DFT results

Q: What does r2SCAN give for a neutral Pt-on-Bi antisite in Sr6PtBi2 (space group P-62m) (27-atom cell)?
A: The density of states N(E) averaged over approximately E_F ± 0.4 eV is 0.555 states/eV per atom.

Q: What does r2SCAN give for the (10-10) surface of Mg3Ir2PdIn3 (space group P-62m) (6.6 Å film)?
A: The average nearest-neighbor distance ⟨d_NN⟩ is 2.680 angstrom, the z_max − z_min of the slab's atomic positions is 5.246 angstrom and the smallest interatomic separation is 2.652 angstrom.